Calculated properties

GGA-PBEsol predicts that VOs (Pm-3m) has a D(E) averaged from about 0.4 eV below to about 0.4 eV above EF of 1.236 states/eV per atom.
HSE gives Cu substituting for Ni in CaNiN (P42/mmc) (1 in 8) a D(E) averaged from about 0.4 eV below to about 0.4 eV above EF of 0.013 states/eV per atom and a largest single-site spin moment (m_max) of 0.870 μB.
GGA-PBEsol gives Zn replacing Ge (Zn_{Ge}) in LaRh6Ge3As (P-6m2) (1 out of 9) a D(E) averaged from about 0.4 eV below to about 0.4 eV above EF of 0.408 states/eV per atom.
BLYP gives antiperovskite Ti3AlC a D(E) averaged from about 0.4 eV below to about 0.4 eV above EF of 0.716 states/eV per atom.